First-principles data

Crystal & Space group & Case & Method & Result \\
\hline
trigonal Mn₆CN₂ & P-31m & P = 10 GPa & PBEsol & unit-cell parameter a 4.664 Å; c lattice constant 4.299 Å; ρ 7.581 g/cm^3; ⟨dNN⟩ 1.892 Å; minimum first-shell coordination distance d_min of Mn 1.890 Å; distance from manganese to the furthest atom in its first coordination sphere 1.905 Å \\
monoclinic Pb₄SSeTe₂ & P2/m & - & r2SCAN & total-energy difference E − E(ordered Cmmm) -42.61 meV atom⁻¹ \\
orthorhombic NbCo₅PtAl & Amm2 & - & PBEsol & calculated energy gap 0.0 eV \\
monoclinic Sn₄PbZnSe₆ & C2/m & - & r2SCAN & energy at which optical absorption first reaches 10 per micrometre 1.288 eV; reflectivity R(λ = 589 nm) 53.14 %; n at 589 nm 5.094; imaginary part of the refractive index at 589 nm 2.520; n at 193 nm 0.956; imaginary part of the refractive index at 193 nm 1.571 \\
tetragonal CoNi₂Al₃ & P4/mmm & - & SevenNet-0 (machine-learned potential) & Voigt–Reuss–Hill shear modulus 51.31 GPa; aggregate Young's modulus Y (VRH) 140.0 GPa; second-order elastic constant C11 204.4 GPa; second-order elastic constant C12 155.2 GPa; second-order elastic constant C13 154.6 GPa; second-order elastic constant C33 212.4 GPa \\
Nb2Co3Al3 & P4mm & +2.25% uniaxial strain along [110] & v2-sregTM & calculated energy gap 0.0 eV \\
SrPdCuZn & R3m & - & PBEsol & lowest zone-center optical phonon frequency (negative if imaginary) 70.49 cm^-1 \\
orthorhombic Ta₃Co & Cmmm & P = 8 GPa & PBEsol+SOC & V/N 15 Å3/atom \\